Simulation summary

PBEsol gives Ti2MoAu (Ama2) a lowest zone-center optical phonon frequency (negative if imaginary) of 83.71 cm^-1, an e-ph coupling constant of 0.655 and a mean free path of electrons at 300 K of 2.277 nm. r²SCAN gives CdPbGeO4 (Pmc21) (-0.8% biaxial strain in the (100) plane) a lowest zone-center optical phonon frequency (negative if imaginary) of 63.23 cm^-1. MACE-MPA-0 (machine-learned potential) gives Sn₂Cd₂SSe₃ (R3m) (constrained to the Sn₂Ge₂SSe₃ lattice) a lowest zone-center optical phonon frequency (negative if imaginary) of 12.66 cm^-1. PBEsol gives SrGe₂Te₃ (P3̄m1) a lowest zone-center optical phonon frequency (negative if imaginary) of 21.34 cm^-1. PET-OMAD-S (machine-learned potential) predicts that B1 InSe (ε_biax = +2.25% in the (001) plane, all other strains zero) has a lowest zone-center optical phonon frequency (negative if imaginary) of 73.51 cm^-1. PET-OMAD-S (machine-learned potential) gives KAsTe₂ (R3m) a lowest zone-center optical phonon frequency (negative if imaginary) of 56.11 cm^-1. PBEsol predicts that A15 Nb₃Sn (Pm3̄n) (+2% uniaxial deformation along [111]) has a lowest zone-center optical phonon frequency (negative if imaginary) of 89.06 cm^-1. PET-OMAD-S (machine-learned potential) predicts that Tl₂MgSiS₄ (I4̄2m) (constrained to the K₂MgSiS₄ lattice) has a lowest zone-center optical phonon frequency (negative if imaginary) of 23.19 cm^-1. SevenNet-0 (machine-learned potential) gives Pb₂SnSe₂Te (P3̄m1) (+1.5% (101̄0) biaxial strain) a lowest zone-center optical phonon frequency (negative if imaginary) of -42.71 cm^-1. HSE06 gives L12 Pt₃In (ε_biax = +1.6% in the (111) plane, all other strains zero) a lowest zone-center optical phonon frequency (negative if imaginary) of 93.17 cm^-1. r²SCAN predicts that CaNi₂Zn₂ (I4/mmm) has a lowest zone-center optical phonon frequency (negative if imaginary) of 100.8 cm^-1. Tersoff (force field) predicts that ZnO (P6₃mc) (+0.5% (112̄0) biaxial strain) has a lowest zone-center optical phonon frequency (negative if imaginary) of 31.51 cm^-1.